Within r2SCAN, Cs2SiO2(OH)2 in P-1 is found to have a mean Bader basin volume (Cs) of 35.0 Å³, a mean Bader basin volume (H) of 1.8 Å³, a mean Bader basin volume (Si) of 3.0 Å³ and a mean Bader basin volume (O) of 18.5 Å³.

ordered KSr0.5Ca0.5F3 in P21/c was studied in r2SCAN, where its energy above hull equals 35 meV/atom, its cohesive energy equals 4.77 eV/atom and its density equals 3.00 g/cm³.

Within r2SCAN+U+rVV10, K3Na3CuBr8 in C2/m is found to have a mean Bader charge (K) of 0.83 e, a mean Bader charge (Na) of 0.88 e, a mean Bader charge (Cu) of 0.86 e and a mean Bader charge (Br) of -0.75 e.

La5Ga4SnSb10 in P1 was studied in r2SCAN+rVV10, where its states at the Fermi level equals 0.14 per eV per atom.

Sc4PtGa12 in Im-3m was studied in r2SCAN, where its bulk modulus equals 97 GPa.

Ca3GaAs3 in Cmce was studied in r2SCAN+rVV10 shifted to the HSE06 gap, where its refractive index at long wavelengths equals 3.00, its electronic permittivity equals 8.99, its refractive index at 589 nm equals 3.69, its birefringence at long wavelengths equals 0.088, its birefringence at 589 nm equals 0.286 and its onset of direct absorption at 1 per μm equals 1.68 eV.

Within r2SCAN, NiCuSb in F-43m is found to have a nearest neighbours (Ni–Cu) of 2.50 Å and a nearest neighbours (Ni–Sb) of 2.50 Å.

LaNiP in I41md was studied in r2SCAN, where its shear modulus equals 52.5 GPa, its Young's modulus equals 136 GPa, its Poisson ratio equals 0.30, its density equals 6.63 g/cm³, its hydrostatic bulk modulus equals 112 GPa and its universal anisotropy index equals 0.04.